Calculated properties

At the r²SCAN level, cubic C2GeN4 (space group Pn-3m) (remark: doubtful: the cell is unstable against strain in DFT) shows an elastic tensor component C11 of 86.74 GPa, an elastic tensor component C12 of 106.4 GPa and an elastic tensor component C44 of -29.23 GPa.

At the r²SCAN level, a neutral interstitial Ne atom in trigonal CsF6HgSc (space group P312) (simulation box of 27 atoms) shows a largest displacement of a host atom of 0.024 Å.

At the r²SCAN level, a neutral Cr antisite on the Rh site in hexagonal Cr2NRh (space group P-6m2) (36-atom simulation cell, with respect to the elemental phases) shows an energy of formation of 0.67 eV.

According to PET-MAD-S 1.6+D3(BJ) (machine-learned potential), a neutral vacant Zn site in orthorhombic Cd3STe3Zn (space group Amm2) (32-atom simulation cell, with respect to the elemental phases) has an energy of formation of 1.62 eV.

According to LDA, a Ge atom occupying a Ga lattice site in hexagonal Ag3Au3Ga (space group P6_3/m) (1/4 substitution) has an average DOS within approximately ±0.4 eV of the Fermi level of 0.290 states/eV per atom.

According to r2SCAN+SOC, the (11-20) surface of rhombohedral BaLa2Pt (space group R-3m) (8.4-Å-thick slab) has a WF of 2.62 eV.

According to rev-vdW-DF2, the (10-10) surface of trigonal BiLa3Se2 (space group P-3m1) (15.2-Å-thick slab) has an average DOS within approximately ±0.2 eV of the Fermi level of 0.652 states/eV per atom.

At the r²SCAN level, a neutral interstitial H atom in monoclinic Cd2MgO6Zn3 (space group Pm) (24-atom simulation cell, with respect to the elemental phases) shows an energy of formation of 0.61 eV.

According to PBEsol+DMFT, an Al atom occupying a Ni lattice site in orthorhombic NiBi (nickel bismuthide) (space group Cmcm) (1/12 substitution) has a largest long-lived d-shell local moment in the paramagnetic state of 0.099 μ_B and a maximum equal-time d-shell moment of 0.963 μ_B.

At the r²SCAN level, tetragonal Cu2PrSi2 (space group I4/mmm) shows a mean atomic volume of 16.4 Å³ per atom.

At the r2SCAN+SOC level, the (110) surface of TaAuAg (space group P4/nmm) (8.1 Å film) shows an average DOS within approximately ±0.2 eV of the Fermi level of 0.650 states/eV per atom.

At the PBEsol level, the (100) surface of Ni5Ge (space group Cmmm) (10.6 Å film) shows an average DOS within approximately ±0.2 eV of the Fermi level of 1.264 states/eV per atom, a degree of spin polarisation around E_F of -31.52 % and a maximum local spin moment of 0.320 μ_B.

At the r2SCAN+D3(BJ) level, an As atom occupying a S lattice site (site 1 of 2) in trigonal S2Se5TeZr4 (space group P3m1) (1/6 substitution) shows a length of lattice vector a of 3.783 Å, a unit-cell edge length c of 24.50 Å, an average nearest-neighbor distance at the 3-coordinate dopant site of 2.666 Å and a volumetric strain based on volume per atom of -0.523 %.

According to SevenNet-0 (machine-learned potential), a Sc atom occupying an Ir lattice site in rutile-type iridium dioxide (1/8 substitution) has a substitution energy of -6.79 eV.

At the N12 level, the (100) surface of tetragonal MgN4WZn2 (space group I-42m) (7.0-Å-thick slab) (remark: doubtful: the gap is so narrow that the bands may be crossed or inverted) shows a computed lowest direct band-gap energy E_dir of 0.124 eV.

According to BEEF-vdW, tetragonal CuO2Rb5Te (space group P4/mmm) has a mean atomic volume of 35.1 Å³ per atom.